DFT (LDA) gives the (001) surface of PbWS4 [I41/a] (15.5 Å film) (remark: doubtful: it includes the strain energy of another functional's geometry) a surface energy σ of 0.3 J/m2.

PBE+D4 predicts that the (010) surface of In3Al2NAs4 [R3m] (6.0 Å film) (remark: doubtful: it includes the strain energy of another functional's geometry) has a surface energy σ of 0.7 J/m2.

PET-MAD-S 1.6 (machine-learned potential) gives the (11-20) surface of RhPt [R-3m] (6.9 Å film) a surface energy σ of 2.3 J/m2.

SevenNet-0 (machine-learned potential) gives the (100) surface of Ni2InSb [Pmn21, no. 31] (3.8 Å slab) a surface energy σ of 0.8 J/m2.